compound  space group  functional  est. first 4f-to-5d transition energy of Ce(III) in absorption [eV]
CaTh(PO4)2  Pnma  r2SCAN+U ΔSCF, scaled to measurement  4.10